Computed values

formula & space group & system & theory & remark & result \\
\hline
RuCo2Ni3Al6 & P2/m & (100) surface, 12.1 Å film & DFT (PBEsol) & - & average nearest-neighbor distance 2.447 angstrom; distance between the top and bottom atomic planes of the slab 10.34 angstrom; shortest interatomic distance d$_{min}$ 2.397 angstrom \\
In6P2As3Sb & P-4m2 & neutral In-on-As antisite (site 2 of 2), 24-atom cell, from the pure elements & DFT-LDA & doubtful: it includes the strain energy of another functional's geometry & formation energy E$_{f}$ 1.88 eV \\
Ti$_{4}$C$_{2}$AsSe & P-6m2 & neutral Se$_{\mathrm{i}}$, 32-atom simulation cell & HSE06 hybrid DFT & - & density of electronic states g(E) within roughly 0.4 eV on either side of the Fermi level 0.276 states/eV per atom \\
Sc$_{4}$Pt$_{2}$CuZn & - & slab cut parallel to the (11-20) plane, approx. thickness: 9 Å, orientation: {110} (parent cubic basis), substitution: Ni for outermost Cu & HSE12s & - & work function Φ 3.65 eV \\
MgLa$_{2}$Y & C2/m & Cd$_{\mathrm{Mg}}$, site fraction 1/8 & HISS & - & density of electronic states g(E) within roughly 0.4 eV on either side of the Fermi level 1.020 states/eV per atom \\
PdZrMoSe$_{6}$ & Cm & neutral Va$_{\mathrm{Se}}$ (site 5 of 6), 27-atom simulation cell & r2SCAN meta-GGA & - & density of electronic states g(E) within roughly 0.4 eV on either side of the Fermi level 0.320 states/eV per atom \\
MoRh$_{3}$Al$_{2}$ & P4/mmm & - & r²SCAN-L & - & density of electronic states g(E) within roughly 0.2 eV on either side of the Fermi level 0.397 states/eV per atom \\
Ta3Nb2Mo2P7 & P3m1 & neutral P vacancy (site 6 of 7), 42-atom cell & r²SCAN+SOC & - & density of electronic states g(E) within roughly 0.4 eV on either side of the Fermi level 0.417 states/eV per atom \\
SrHN & Cmcm & - & mBEEF & - & average volume per atom 15.4 Å^3/atom \\
(0 0 1)-oriented B1 cadmium oxide surface & - & slab thickness = 21.2 Å & SOGGA & doubtful & work function Φ 4.86 eV \\
(0 1 0)-oriented Zr$_{5}$In surface & Cmmm & slab thickness = 20.4 Å & vdW-DF3-opt2 & - & work function Φ 4.18 eV \\
(1 0 0)-oriented Ca$_{4}$ZnO$_{5}$ surface & I4 & slab thickness = 11.0 Å & DFT-LDA & doubtful: it includes the strain energy of another functional's geometry & surface energy γ 1.12 J m⁻² \\
Hf$_{6}$Al$_{2}$N & Fm-3m & neutral H$_{\mathrm{i}}$, pure-element reservoirs, 36-atom supercell & r²SCAN-L & doubtful: it includes the strain energy of another functional's geometry & formation energy E$_{f}$ -0.46 eV \\
(0 0 1)-oriented VPd$_{2}$NiGe$_{2}$ surface & P2$_{1}$/m & slab thickness = 21.6 Å & r2SCAN meta-GGA & doubtful & work function Φ 4.48 eV \\
Tl2HfCl4I2 & C2/m & - & DFT (PBEsol) & - & average volume per atom 31.2 Å^3/atom \\
MoSi2-type Ti2Pd & I4/mmm & Y substituting for Ti, 1 in 18 & DFT (PBEsol) & - & energy of substitution 0.97 eV \\